| Formula | Space group | Method | Remark | Result |
|---|---|---|---|---|
| Al6Pt5 | Immm, orthorhombic | MACE-MPA-0 (machine-learned potential) | without LO-TO splitting | maximum zone-center phonon frequency (no LO-TO splitting) 318 cm^-1 |
| Ni3PtZr2Si4 | P-4m2, tetragonal | SCAN | - | electronic density of states near the Fermi level (within about 0.2 eV) 0.433 states/eV per atom |